We ran PBEsol on orthorhombic ordered Mg0.5Zn1.5OS (No. 25) and found that its highest zone-centre vibration of the computed cell is 564.6 cm⁻¹.